According to HSE06, Sn on Ga's site in Ga7AlAs8 (space group F-43m) (an ordered alloy, on the 4a site with 4 As neighbours at a mean 2.46 Å) (remark: this method missed its lab check) has a most positive stable charge of 1 e and a lowest thermodynamically stable charge state of 0.00 e.

At the r²SCAN with HSE06 band edges level, interstitial Au in Dy2O3 (space group Ia-3) (remark: a lower state may be missing; the carriers may be the host's own; a charge may not be stable; a further charge may be stable) shows a most positive stable charge of 4 e.

At the HSE06 level, a carbon substitutional on aluminum in cubic ordered In₀.₂₅Al₀.₇₅As (space group P-43m) (an ordered alloy) (remark: this method missed its lab check) shows a most positive stable charge of 1 e.

At the DD-RSH-CAM level, the manganese interstitial in CuAu-I Ga₀.₅Al₀.₅As (an ordered alloy) (remark: a lower state may be missing; this method missed its lab check) shows a most positive stable charge of 2 e and a lowest thermodynamically stable charge state of 0.00 e.

According to HSE06, a scandium substitutional on tin in tetragonal zinc orthostannate (space group P4₁22) (remark: not checked against measurements) has a most positive stable charge of 1 e and a lowest thermodynamically stable charge state of -1 e.

According to r²SCAN with HSE06 band edges, a scandium substitutional on indium in monoclinic ordered In₀.₁₂₅Al₀.₈₇₅N (space group Cm) (an ordered alloy) (remark: a charge may not be stable) has a most positive stable charge of 1 e and a lowest thermodynamically stable charge state of 0.00 e.

At the r²SCAN with HSE06 band edges level, a fluorine substitutional on arsenic in cubic ordered AlSb₀.₁₂₅As₀.₈₇₅ (space group F-43m) (an ordered alloy, on the 24g site with 4 Al neighbours at a mean 2.47 Å) shows a most positive stable charge of 2 e and a lowest thermodynamically stable charge state of 0.00 e.

According to r²SCAN+rVV10 with HSE06 band edges, Au on Ge's site in cristobalite-like GeSe2 (space group I-42d) (remark: a charge may not be stable) has a most positive stable charge of 2 e and a lowest thermodynamically stable charge state of -3 e.

At the r²SCAN+rVV10 with HSE06 band edges level, a carbon substitutional on arsenic in tetragonal ordered AlSb₀.₅As₀.₅ (space group P-4m2) (an ordered alloy) (remark: this method missed its lab check) shows a most positive stable charge of 0.00 e and a lowest thermodynamically stable charge state of -1 e.

At the r²SCAN with HSE06 band edges level, interstitial Li in alpha-NbO2 (space group I41/a) (remark: a lower state may be missing; a further charge may be stable) shows a most positive stable charge of 1 e and a lowest thermodynamically stable charge state of 0.00 e.

According to r²SCAN+rVV10 with HSE06 band edges, a potassium substitutional on lead in galena (lead sulfide) (remark: this method missed its lab check) has a most positive stable charge of 0.00 e and a lowest thermodynamically stable charge state of -1 e.

At the HSE06 level, Ag on Al's site in GaAlSb2 (space group P-4m2) (an ordered alloy) shows a most positive stable charge of 0.00 e and a lowest thermodynamically stable charge state of -2 e.

At the r²SCAN+rVV10 with HSE06 band edges level, the gold interstitial in triclinic ordered GeSe₀.₂₅S₀.₇₅ (space group P-1) (an ordered alloy) (remark: a lower state may be missing) shows a most positive stable charge of 1 e and a lowest thermodynamically stable charge state of -1 e.

According to r²SCAN+rVV10 with HSE06 band edges, a phosphorus substitutional on sulfur in stibnite antimony trisulfide (on the 4c site with 3 Sb neighbours at a mean 2.72 Å) (remark: a further charge may be stable; this method missed its lab check) has a most positive stable charge of 5 e and a lowest thermodynamically stable charge state of -1 e.

According to r²SCAN+rVV10 with HSE06 band edges, a germanium substitutional on bismuth in rhombohedral bismuth telluride (space group R-3m) (remark: this method missed its lab check) has a most positive stable charge of 0.00 e and a lowest thermodynamically stable charge state of -1 e.

According to r²SCAN with HSE06 band edges, the magnesium interstitial in cubic ordered Ga₀.₂₅Al₀.₇₅P (space group P-43m) (an ordered alloy) (remark: a further charge may be stable; a lower state may be missing) has a most positive stable charge of 2 e and a lowest thermodynamically stable charge state of 0.00 e.

According to r²SCAN with HSE06 band edges, a tantalum substitutional on titanium in rhombohedral barium titanate (space group R3m) (remark: a further charge may be stable; this method missed its lab check) has a most positive stable charge of 1 e and a lowest thermodynamically stable charge state of 0.00 e.

According to r²SCAN with HSE06 band edges, a rhenium substitutional on zinc in cubic ordered ZnSe₀.₂₅S₀.₇₅ (space group P-43m) (an ordered alloy) (remark: a charge may not be stable) has a most positive stable charge of 3 e.

At the r²SCAN with HSE06 band edges level, an antimony substitutional on phosphorus in cubic ordered In₀.₂₅Al₀.₇₅P (space group P-43m) (an ordered alloy) shows a most positive stable charge of 1 e and a lowest thermodynamically stable charge state of 0.00 e.

According to r²SCAN with HSE06 band edges, the gold interstitial in orthorhombic ordered Mg₀.₅Zn₀.₅O (space group Pmc2₁) (an ordered alloy) (remark: a lower state may be missing; a further charge may be stable) has a most positive stable charge of 2 e and a lowest thermodynamically stable charge state of 0.00 e.

At the HSE06 level, a barium substitutional on scandium in cubic scandium oxide (space group Ia-3) (on the 8a site with 6 O neighbours at a mean 2.12 Å) (remark: not checked against measurements) shows a most positive stable charge of 1 e and a lowest thermodynamically stable charge state of -1 e.

According to DD-RSH-CAM, a sodium substitutional on gallium in alpha-gallium oxide (space group R-3c) (remark: a further charge may be stable) has a most positive stable charge of 3 e.

At the DD-RSH-CAM level, Na on Si's site in diamond cubic Si (space group Fd-3m) (remark: a charge may not be stable) shows a most positive stable charge of 2 e.

At the r²SCAN+rVV10 with HSE06 band edges level, the manganese interstitial in wurtzite cadmium selenide (space group P6₃mc) (remark: a lower state may be missing; a further charge may be stable) shows a most positive stable charge of 2 e and a lowest thermodynamically stable charge state of 0.00 e.

According to HSE06, an iodine substitutional on arsenic in luzonite-type Ga₀.₇₅Al₀.₂₅As (an ordered alloy) (remark: a further charge may be stable) has a most positive stable charge of 2 e and a lowest thermodynamically stable charge state of 0.00 e.

At the HSE06 level, a copper substitutional on magnesium in cubic ordered Mg₀.₁₂₅Zn₀.₈₇₅Se (space group F-43m) (an ordered alloy) (remark: a further charge may be stable; this method missed its lab check) shows a most positive stable charge of 0.00 e and a lowest thermodynamically stable charge state of -1 e.

According to r²SCAN with HSE06 band edges, an arsenic substitutional on lanthanum in rhombohedral lanthanum aluminate (remark: a further charge may be stable) has a most positive stable charge of 2 e and a lowest thermodynamically stable charge state of -2 e.

At the r²SCAN with HSE06 band edges level, a selenium substitutional on fluorine in rhombohedral aluminum fluoride (remark: the carriers may be the host's own; a charge may not be stable; this method missed its lab check) shows a most positive stable charge of 5 e.

At the HSE06 level, Ce on Sr's site in cubic SrTiO3 (space group Pm-3m) (remark: a further charge may be stable; not checked against measurements) shows a most positive stable charge of 2 e and a lowest thermodynamically stable charge state of 0.00 e.

According to r²SCAN with HSE06 band edges, a rhodium substitutional on lithium in ferroelectric lithium niobate (remark: a further charge may be stable) has a most positive stable charge of 5 e and a lowest thermodynamically stable charge state of -2 e.

At the HSE06 level, a cerium substitutional on yttrium in YAG (YAG) (remark: not checked against measurements) shows a most positive stable charge of 1 e.

According to r²SCAN with HSE06 band edges, a vanadium substitutional on boron in zinc-blende boron phosphide (space group F-43m) (remark: a charge may not be stable; this method missed its lab check) has a most positive stable charge of 1 e and a lowest thermodynamically stable charge state of 0.00 e.